Computed values

ordered Zn0.75Hg0.25S0.75Te0.25 (Amm2, no. 38)
functional: r2SCAN meta-GGA
average volume per atom: 23.2 Å³ per atom